First-principles data

HSEsol gives Cs2Ag2TiS4 [P42/mcm] a formation energy of -1.2 eV per atom.
Experimentally, VB2 (P6/mmm) has a = 2.998 Å. B3LYP predicts that AlB2-type VB2 [P6/mmm] has a lattice constant a of 2.985 Å and a lattice constant c of 3.036 Å.
BEEF-vdW gives monoclinic KCu₄AsS₄ [P2₁] a computed band gap of 1.4 eV.
HSE06+D3 gives GdScS3 [Pnma] a formation energy of -2.3 eV per atom.